DFT results

formula, space group, case, theory, result
Al2Ge4O11, "P-1, #2", with the lattice vectors of Al2Si4O11, HSE06+D3(BJ), lowest optical phonon at the zone centre (negative if imaginary) 42.76 cm⁻¹
IO6ScSn, "P312, #149", -, DFT (r2SCAN), lowest optical phonon at the zone centre (negative if imaginary) 47.41 cm⁻¹; mean electronic relative permittivity 4.952; long-wavelength refractive index (mean over directions) 2.225
AlGaO3, "P21/m, #11", -, DFT (LDA), lowest optical phonon at the zone centre (negative if imaginary) 113.7 cm⁻¹
CoLaP, "I41md, #109", with the lattice vectors of LaRhP, PET-OMat-S (machine-learned potential), lowest optical phonon at the zone centre (negative if imaginary) 65.29 cm⁻¹
Cu2PdSc2, "I4/mmm, #139", -, SevenNet-l3i5 (machine-learned potential), lowest optical phonon at the zone centre (negative if imaginary) 71.58 cm⁻¹
SrYGa4, I-4m2, -, hybrid DFT (HSE06), lowest optical phonon at the zone centre (negative if imaginary) 60.41 cm⁻¹
AuIrSe2, "R-3m, #166", -, DFT-PBEsol, lowest optical phonon at the zone centre (negative if imaginary) 64.76 cm⁻¹
GaSiZr6, "P-6m2, #187", -, DFT-PBEsol, lowest optical phonon at the zone centre (negative if imaginary) 60.03 cm⁻¹